- loss of a C atom from CC(O)CHC(O)O* to the Rh(100) surface, leaving OC(O)CHCO* + C*: r2SCAN+rVV10//rev-vdW-DF2 (remark: not checked against measurements) energy of reaction with all species adsorbed separately -1.28 eV
- the reaction SiH3CH3* → CH3* + SiH3* on Si-terminated C54-TiSi2(111) precovered with 5.9 I per nm², 1.36 nm² cell: RPBE//rev-vdW-DF2 (remark: not checked against measurements; the surface itself rearranges; the layer has a lower arrangement that the search missed) energy of reaction with all species adsorbed separately 0.74 eV
- GeSe in non-crystalline form, reaction Ge-Ge + HF → Ge-F + H-Ge of one molecule with one Ge-Ge bond, one 2.62 Å Ge–Ge bond picked for a low transition state, attacked Ge bonded to 2 Se and 2 Ge, leaving Ge bonded to 1 Se and 2 Ge at 81° and 101° to the bond: rev-vdW-DF2 on r2SCAN+rVV10 geometries (remark: the same calculation in r2SCAN+rVV10 missed its lab check on reaction energies; a learned potential made the glass; other bonds change too) energy change on reaction, starting from the free gas and the gas-free glass (negative when favoured) 0.79 eV
- dissociation of adsorbed CNH2 into adsorbed CNH and H on the Co/Si-terminated CoSi2(110) surface: optB88-vdW//rev-vdW-DF2 (remark: not checked against measurements) energy of reaction with all species adsorbed separately 0.19 eV
- the reaction (CH3)3CNH2* → (CH3)3CNH* + H* on Hf/N-terminated HfN(100): rev-vdW-DF2 (remark: not checked against measurements) energy of reaction with all species adsorbed separately -0.41 eV
- BOC(CH3)(CHC(CH3)(O))* → acac* + B* on the Ir(100) surface, acac: acetylacetonate: rev-vdW-DF2 (remark: not checked against measurements) energy of reaction with all species adsorbed separately 0.17 eV
- dissociation of adsorbed CH3CHCH2 into adsorbed CH3CHCH and H on the Si/Ti-terminated Ti5Si3(0001) surface: RPBE//rev-vdW-DF2 (remark: not checked against measurements; the program warned about an electronic state) energy of reaction with all species adsorbed separately -0.88 eV
- cyclo[CH(SiH3)CHCHCHCH]* → (Cp)* + SiH3* on the Mo/Si-terminated tetragonal MoSi2(110) surface: rev-vdW-DF2 (remark: not checked against measurements) energy of reaction with all species adsorbed separately 0.28 eV
- cleavage of hydrogen from surface-bound CH3N(CH2)CH3, with CH3N(CH2)CH2 and H both staying adsorbed, on Ni2Al3(10-11) terminated by aluminum: optB88-vdW//rev-vdW-DF2 (remark: not checked against measurements) energy of reaction with all species adsorbed separately -0.51 eV
- Pt(CH2CHCH2)2* + O* → Pt(CH2CHCH2)* + CH2CH(CH2)O* step on the (111) surface of Pt: rev-vdW-DF2 (remark: this method puts whole depositions too far uphill) energy of reaction with all species adsorbed separately 0.05 eV
- clean (110) facet of GaAs, etch step *GaF + HF(g) → *GaF-F + H (on 1 As) (HF splitting its H-F bond; once the site has reacted with 1 HF), supercell cross-section 1.35 nm²: r2SCAN+rVV10 (remark: not checked against measurements; other bonds change too; the product isn't quite the equation's) ΔE (separated reactants → product) -0.67 eV
- the reaction cyclo[C(CH2CH2)CHCHCHCH]* → cyclo[C(CHCH2)CHCHCHCH]* + H* on Al/Ru-terminated RuAl(110): RPBE//rev-vdW-DF2 (remark: not checked against measurements) energy of reaction with all species adsorbed separately -0.57 eV
- amorphous SiO2 surface with 1.4 free OH/nm², etch step (*O)2SiF2 + HF(g) → (*O)SiF3 + *OH (HF breaking the Si-O back bond, with a neighbouring group of the surface as the proton's relay; once the site has reacted with 1 HF), cleavage of the 1.61 Å bond of the Si initially coordinated by F at 1.58 and 1.58 Å and O at 1.59 and 1.61 Å, cell area 1.45 nm²: RPBE//r2SCAN+rVV10 (remark: not checked against measurements; one patch of a glass that a learned potential made; one site of one small amorphous model; other bonds change too; the surface is metastable, as it has a lower form) ΔE (separated reactants → product) -0.66 eV
- reaction ZrHCp2Cl* → ZrCp2Cl* + H* on Al-terminated D023-ZrAl3(110): rev-vdW-DF2 (remark: this method puts whole depositions too far uphill) energy of reaction with all species adsorbed separately 0.20 eV
- silicon-rich amorphous SiN:H network in which H makes up 13% of the atoms (Si52N56H16 cell), reaction Si-N + HBr → Si-Br + H-N of one molecule with one Si-N bond, typical-bond average, N = 3: PBE0-D3(BJ) on r2SCAN+rVV10 geometries (remark: the same calculation in r2SCAN+rVV10 missed its lab check on reaction energies; the glass is a bond-switching model; many such bonds gave no path; at some sites the attacked bond doesn't fully break) energy change on reaction, starting from the free gas and the gas-free glass (negative when favoured) -0.18 eV
- amorphous Ta2O5, reaction Ta-O + HBr → Ta-Br + H-O of one molecule with one Ta-O bond, at one 1.9 Å bond picked for a low transition state and for a low product, with the attacked Ta bonded to 5 O, and the leaving O to 2 Ta at an angle of 147° to the bond: rev-vdW-DF2 on r2SCAN+rVV10 geometries (remark: the same calculation in r2SCAN+rVV10 missed its lab check on reaction energies; a learned potential made the glass; other bonds change too; the search is unsure in glasses with a metal; the attacked bond doesn't fully break) energy change on reaction, starting from the free gas and the gas-free glass (negative when favoured) -0.19 eV